At the DFT-r2SCAN level, the Rh3ZnAl2(102) surface (P4/mmm, no. 123) shows an E_surf of 2.35 J m⁻². According to DFT-r2SCAN, the Fe3GaGe2(10-10) surface (P6/mmm, no. 191) has an E_surf of 1.63 J m⁻². At the DFT-r2SCAN level, the Sc5GeS4(310) surface (I4/m, no. 87) shows an E_surf of 0.68 J m⁻². According to r2SCAN+rVV10, the (102) surface of AgCuZnGeTe4 (I-4) has an E_surf of 0.45 J m⁻². At the DFT-PBEsol level, the WMoB(131) surface (Fmmm, no. 69) shows an E_surf of 3.44 J m⁻². According to r2SCAN+rVV10, the (100) surface of Mg3HgTe4 (P-43m) has an E_surf of 0.55 J m⁻². According to DFT-r2SCAN, the (001) surface of Ca3Al2Si2 (Immm) has an E_surf of 0.56 J m⁻². At the DFT-r2SCAN level, the ordered InTe0.5Se0.5(01-18) surface (R3m, no. 160) (remark: may be polar) shows an E_surf of 0.32 J m⁻².